rhombohedral yttrium(II) oxide (space group R3̄m, no. 166); r2SCAN; rms vibrational amplitude of yttrium in the c direction at 298 K: 0.075 angstrom; rms displacement of Y perpendicular to c at 298 K: 0.074 angstrom; rms vibrational amplitude of oxygen in the c direction at 298 K: 0.072 angstrom; rms displacement of O perpendicular to c at 298 K: 0.084 angstrom
orthorhombic F6 Na2 U1 (space group Immm, no. 71); r2SCAN+U; root-mean-square displacement of sodium atoms along a at 298 K: 0.143 angstrom; u_rms(Na) along b at 298 K: 0.127 angstrom; rms vibrational amplitude of sodium in the c direction at 298 K: 0.114 angstrom; root-mean-square displacement of uranium atoms along a at 298 K: 0.070 angstrom; u_rms(U) along b at 298 K: 0.090 angstrom; rms vibrational amplitude of uranium in the c direction at 298 K: 0.084 angstrom
trigonal Cu1 Ni1 Sb2 (space group P3̄m1, no. 164); r2SCAN; rate of change of the top mode's frequency with pressure: 5.8 cm-1/GPa; mode Grüneisen parameter γ of the highest optical phonon: 2.60; lowest Grüneisen parameter among modes from 50 cm-1 upward: 1.8; B: 101 GPa
LiCaUF8 (space group I-4); r2SCAN+U and HSE06; largest longitudinal piezoelectric stress constant: 0.18 C m⁻²; highest thickness coupling coefficient k_t²: 0.9 %; square of the largest thickness-shear coupling factor k: 7.5 %; maximum effective transverse piezoelectric coefficient e31,f: 0.46 C m⁻²; largest piezoelectric energy harvesting (PEH) figure of merit: 2.6 GPa